DFT results

Within r²SCAN+rVV10, a-AsSbSe (atomic ratio As:Sb:Se = 19:42:39) (remark: a learned potential made the glass) is found to have an optical relative permittivity ε_opt of 14.7 and a static dielectric constant of 30.1.
a-Ta13.9Al7.4Zr5.8Hf5.2O67.7 was studied in r²SCAN+rVV10 (remark: a learned potential made the glass), where its optical relative permittivity ε_opt equals 4.09 and its static dielectric constant equals 17.0.
a-In13.9Sn13.9Mg11.9O60.4 was studied in r²SCAN+rVV10 (remark: a learned potential made the glass), where its optical relative permittivity ε_opt equals 4.00 and its static dielectric constant equals 14.3.
a-Ta21.9La9.4O68.8 was studied in r²SCAN+rVV10 (remark: a learned potential made the glass), where its optical relative permittivity ε_opt equals 4.26 and its static dielectric constant equals 21.1.
Within r²SCAN+rVV10, a-Si–B–O–N (26.7 at.% Si, 14.4 at.% B, 26.5 at.% O and 32.4 at.% N) (remark: a learned potential made the glass) is found to have an optical relative permittivity ε_opt of 3.08 and a static dielectric constant of 5.81.
a-Zn19.5In14.8Sn8O57.7 was studied in r²SCAN+rVV10 (remark: a learned potential made the glass), where its optical relative permittivity ε_opt equals 4.45 and its static dielectric constant equals 14.8.
Within r²SCAN+rVV10, a-Hf18.8Y17.4O63.8 (remark: a learned potential made the glass) is found to have an optical relative permittivity ε_opt of 4.19 and a static dielectric constant of 20.3.
a-Al26.4Ge5.4Si3.4B3.1O61.8 was studied in r²SCAN+rVV10 (remark: a learned potential made the glass), where its optical relative permittivity ε_opt equals 2.78 and its static dielectric constant equals 7.76.
Within r²SCAN+rVV10, a-Si22.2K12.1B6.1O59.6 (remark: a learned potential made the glass) is found to have an optical relative permittivity ε_opt of 2.21 and a static dielectric constant of 5.84.
a-Al17.2B15.5Mg9.2O58.2 was studied in r²SCAN+rVV10 (remark: a learned potential made the glass), where its optical relative permittivity ε_opt equals 2.56 and its static dielectric constant equals 7.18.
amorphous Ti62Bi17Te21 oxide was studied in r²SCAN+rVV10 (remark: a learned potential made the glass), where its optical relative permittivity ε_opt equals 5.24 and its static dielectric constant equals 28.2.
a-BCN:H (44 at.% B, 7 at.% C, 41 at.% N and 8 at.% H, mass density 2.928 g cm⁻³) was studied in r²SCAN+rVV10 (remark: a learned potential made the glass; the glass is under strong stress), where its optical relative permittivity ε_opt equals 5.17 and its static dielectric constant equals 8.34.